Calculated properties

## rhombohedral CsScTe₂ in R3̄m, no. 166
DFT-r2SCAN results
mean electron effective mass: 0.59 m_e

## Ta3Nb3Zn2 in R32, 1 + 1 superlattice
DFT-PBEsol results
density of states within about 0.4 eV of the Fermi level: 1.239 states/eV per atom